Computed values

Mg3N2 (space group P-3m1), -1.5% (11-20) biaxial strain; optB88-vdW; electron effective mass: 0.18 m_e
La2Sn2O7 (space group Fd-3m), -2% uniaxial strain along [001]; DFT (PBEsol); cell volume per atom: 13.8 Å³ per atom